According to r2SCAN shifted to the HSE06 gap, Cr₂S₃ (space group P-1) has a static index of refraction (electronic only) of 3.24, an ion-clamped dielectric constant of 10.5, a RI at 589 nm of 3.91, a long-wavelength refractive-index anisotropy of 0.054, a Δn(589 nm) of 0.398 and an absorption threshold for vertical transitions at α = 1 μm⁻¹ of 1.73 eV.